DFT results

When IrRe2B6 (space group Pmmn) is calculated with time-dependent r2SCAN, the TDDFT principal electron energy-loss peak position is 27.7 eV.
When Ga3In3As2P4 (space group I-42d) (wavelength: 670, thickness: 2000, diameter: 20, bias: 3, gap: HSE06, bands: semilocal) is calculated with AMSET (on r2SCAN's bands), the photodiode electron mobility μn is 3269.5 cm²/Vs and the mobility μp of holes in the photodiode material is 226.4 cm²/Vs.